Calculated properties

* Zr5Ga3O (P63/mcm), Hf substituting for Zr (17-fold site), 1 in 20: PBEsol ΔE_sub 0.2 eV
* ordered PtSe1.8Te0.2 (P1), platinum-site niobium (site 5 of 5), 1 in 10: r2SCAN+rVV10 ΔE_sub -0.4 eV
* TiPtNiZn (I-4m2), titanium-site niobium, 1 in 8: MACE-MPA-0 (machine-learned potential) ΔE_sub 1.0 eV
* BaTi2Nb2O6 (Cmmm), oxygen-site fluorine (6-fold site), 1 in 18: HSE06 ΔE_sub -0.6 eV
* 6H-SiC (P63mc), Sn substituting for C (site 3 of 3), 1 in 24: HSE06 (remark: doubtful: it includes the strain energy of another functional's geometry) ΔE_sub 9.3 eV
* orthorhombic tungsten diphosphide, tungsten-site lithium, 1 in 12: HSE06 (remark: doubtful: it includes the strain energy of another functional's geometry) ΔE_sub 1.8 eV
* BaSi6 (Cmcm), Ga substituting for Si (site 2 of 3), 1 in 36: r2SCAN+SOC ΔE_sub -0.6 eV
* C15 NbCo2, cobalt-site titanium, 1 in 16: BEEF-vdW ΔE_sub -0.4 eV
* L12 NbRu3 (Pm-3m), In substituting for Nb, 1 in 8: PBEsol (remark: doubtful) ΔE_sub 2.1 eV
* Ba2LuTaO6 (Fm-3m), W substituting for Ta, 1 in 4: LDA (remark: doubtful: it includes the strain energy of another functional's geometry) ΔE_sub 3.3 eV
* antiperovskite Mn4N (Pm-3m), Ag substituting for Mn (12-fold site), 1 in 32: PBEsol (remark: doubtful) ΔE_sub 0.4 eV
* V2Ru3Ir3 (P-6m2), Pt substituting for Ir, 1 in 9: PET-OMAD-S (machine-learned potential) ΔE_sub 0.0 eV
* WMoS4, Sc substituting for Mo in a sheet, 1 in 6: MACE-MPA-0 (machine-learned potential) ΔE_sub -0.6 eV
* ordered In0.5Al0.5P0.375As0.625 (Cm), indium-site magnesium (site 2 of 4), 1 in 8: MS-PBEl (remark: doubtful: it includes the strain energy of another functional's geometry) ΔE_sub 0.0 eV
* Sc3C2 (R-3c), Ti substituting for Sc, 1 in 18: optB88-vdW (remark: doubtful: it includes the strain energy of another functional's geometry) ΔE_sub 0.0 eV
* IrAsTe (P213), arsenic-site antimony, 1 in 8: PBEsol ΔE_sub 0.4 eV
* Mg2LaZnP3 (P63/mmc), phosphorus-site arsenic (3-fold site), 1 in 18: MACE-MPA-0 (machine-learned potential) ΔE_sub 0.1 eV
* HfNbTi2O8 (Pmm2), oxygen-site nitrogen (site 8 of 8), 1 in 16: r2SCAN+D3(BJ) ΔE_sub 3.0 eV
* strontium orthostannate (P42/ncm), oxygen-site selenium (site 2 of 3), 1 in 16: SevenNet-l3i5 (machine-learned potential) ΔE_sub 4.4 eV
* MgLaAgIn (F-43m), indium-site cadmium, 1 in 8: r2SCAN+SOC (remark: doubtful: it includes the strain energy of another functional's geometry) ΔE_sub 0.2 eV
* HfZr2Se3Te3, As substituting for Te (site 3 of 3) in a sheet, 1 in 9: vdW-DF3-opt2 (remark: doubtful: it includes the strain energy of another functional's geometry) ΔE_sub 0.7 eV
* Ba2BiNbO6 (C2/c), bismuth-site zirconium, 1 in 4: mBEEF (remark: doubtful: it includes the strain energy of another functional's geometry) ΔE_sub -5.8 eV
* Ti2NbMo3N6 (R3), titanium-site tungsten (site 1 of 2), 1 in 8: PBEsol (remark: doubtful) ΔE_sub 2.6 eV
* potassium cadmium trichloride (Imma), cadmium-site zinc, 1 in 6: r2SCAN (remark: doubtful: it includes the strain energy of another functional's geometry) ΔE_sub 0.2 eV
* TaMoN (P4/nmm), tantalum-site niobium, 1 in 8: PBEsol ΔE_sub -0.1 eV
* Mg6RhAg (C2/m), Au substituting for Mg (13-fold site), 1 in 24: LDA (remark: doubtful: it includes the strain energy of another functional's geometry) ΔE_sub -0.4 eV
* Y4SiSeS2 (P2/m), yttrium-site hafnium (next to 3 S, 1 Se and 2 Si), 1 in 16: r2SCAN+SOC (remark: doubtful: it includes the strain energy of another functional's geometry) ΔE_sub 1.7 eV
* Ta7Ir6 (R-3m), W substituting for Ta (15-fold site), 1 in 28: HSE06 ΔE_sub 1.1 eV
* ordered AlP0.25As0.75 (P3m1), arsenic-site silicon (site 2 of 3), 1 in 12: SevenNet-0 (machine-learned potential) ΔE_sub 1.3 eV
* Bi3Sb3S2Te7 (P1), As substituting for Te (site 1 of 7), 1 in 14: rVV10 (remark: doubtful) ΔE_sub 0.9 eV
* LaSbP2 (Cm), Sr substituting for La, 1 in 9: PBEsol ΔE_sub 1.5 eV
* LiLaPtSn (F-43m), platinum-site silver, 1 in 8: PET-OMAD-S (machine-learned potential) ΔE_sub 1.3 eV